optB88-vdW predicts that hexagonal Zr3Sn (P6_3/mmc, No. 194) has a density of electronic states g(E) within roughly 0.4 eV on either side of the Fermi level of 0.998 states/eV per atom. GGA-PBEsol gives Ta6FeRu (C2/m) (2 + 2 superlattice) a bulk modulus B0 of 234 GPa. DFT-LDA predicts that orthorhombic VPd2 (Immm, No. 71) has a density of electronic states g(E) within roughly 0.4 eV on either side of the Fermi level of 0.836 states/eV per atom. r²SCAN predicts that rhombohedral Ba2La4FeCo (R3m, No. 160) (1/1 SL) has a density of electronic states g(E) within roughly 0.4 eV on either side of the Fermi level of 1.103 states/eV per atom. PBEsol+SOC predicts that orthorhombic Sr4CdInSi2 (Pmm2, No. 25) (1/1 SL) has a calculated bandgap of 0.00 eV. r²SCAN gives orthorhombic Nb2NiPt (Pmm2, No. 25) (1/1 SL) an average distance between Ni and its 12 nearest neighbours of 2.776 Å. GGA-PBEsol predicts that tetragonal FeCo2Pt2Pd3 (P4/nmm, No. 129) (2/2 SL) has a density of electronic states g(E) within roughly 0.4 eV on either side of the Fermi level of 1.075 states/eV per atom, a spin polarization ratio near the Fermi energy of -32.34 % and a maximum site-projected spin moment of 2.950 μ_B. GGA-PBEsol gives Li2MnBr4 (Cmmm) a formation enthalpy of -1.33 eV per atom. r²SCAN gives NiPtO4 (P-3m1) (3 + 3 superlattice) a mh* (harmonic average over directions) of 2.550 m_e. DFT-LDA predicts that orthorhombic ordered IrSn0.5Ge0.5 (Pmma, No. 51) (1/1 SL) has a density of electronic states g(E) within roughly 0.4 eV on either side of the Fermi level of 0.402 states/eV per atom. GGA-PBEsol predicts that HfTiNi3CuGa2 (P3m1) (2 + 2 superlattice) has a volume of 13.7 Å^3/atom. HSE predicts that BaSrOTe (Pma2) (2 + 2 superlattice) has a formation enthalpy of -2.36 eV per atom. r²SCAN gives cubic calcium titanium oxide (Pm-3m, No. 221) (remark: doubtful: two programs disagree under PBEsol) an extinction coefficient at 193 nm of 0.956. SevenNet-0 (machine-learned potential) predicts that MgZnSn2Sb4 (I-4) (1 + 1 superlattice) has a θD from elastic constants of 144.6 K. MACE-MPA-0 (machine-learned potential) gives hexagonal FePtNi (P-6m2, No. 187) a bulk modulus B0 of 200 GPa. optPBE-vdW predicts that orthorhombic MnNiSeS (Pmm2, No. 25) (1/1 SL) has a formation enthalpy of -0.45 eV per atom.